DFT results

Task: estimate the r²SCAN+rVV10 result for Sc-substituted GaN in the layered hexagonal phase, kept flat, with Sc at 50% cation-site occupancy (pinned to the wurtzite polymorph's (0001) surface mesh, biaxial in-plane strain of -3%, cation disorder from a single Ga₂₄Sc₂₄N₄₈ SQS) (remark: not checked against measurements).
Answer: energy relative to the wurtzite film 365.5 meV per formula unit